r2SCAN meta-GGA gives La3YTi2O10 (Pm) a compression modulus of 121 GPa.

r2SCAN meta-GGA gives Fe2VAl (P4/mmm) a compression modulus of 238 GPa.